Simulation summary

crystal; space group; system; method; theoretical bandgap [eV]
monoclinic ordered ZnS0.25Se0.75; Cm; under biaxial strain of -0.5% in the (001) plane; HSE06; 2.57